* Mg3Au4In7 (C2/m): r2SCAN spectral width of the indefinite-permittivity range 0.00 eV, average interband ε₂ between 800 and 2500 nm 70